First-principles data

When Sr<sub>2</sub>PdHgO<sub>4</sub> (P4/mmm) is calculated with PBEsol, the formation enthalpy is -1.56 eV/atom.
We ran LDA on LaYO<sub>3</sub> (P3m1) and found that its volume per atom is 14.4 Å^3/atom.
We ran PBE on CsSrBr<sub>3</sub> (Pnma) and found that its effective mass of electrons is 0.34 mₑ.
We ran rVV10 on CrSe<sub>2</sub> (P-3m1) and found that its a-axis length is 3.555 Å, its c is 5.720 Å, its crystal density is 5.569 g/cm³, its average nearest-neighbor distance is 2.514 Å, its shortest Se–X distance (X in the first shell) is 2.514 Å and its largest Se–ligand distance in the first coordination shell is 2.514 Å. As measured, CrSe2 (P-3m1) has a = 3.399, c = 5.915 Å (octahedral coordination).